Crystal  Symmetry  Functional  Remark  Maximum zone-center phonon frequency (no LO-TO splitting) [cm⁻¹]
CoNi2  C2/c  MEAM (force field)  without LO-TO splitting  311